- amorphous InGaZnO4 (cooled at 3 K/ps), Ga atom (bonded to 4 O; 2.94 Å from the defect) at interstitial H (charge +1; as a hydroxyl; nearest metals Zn at 2.4 Å, In at 2.6 Å, In at 2.7 Å, In at 2.8 Å and In at 2.8 Å): DFT (r2SCAN) (remark: such values missed their lab check; a learned potential made the glass) nuclear quadrupole coupling constant C_Q of ⁷¹Ga -9.8 MHz, EFG asymmetry parameter η 0.80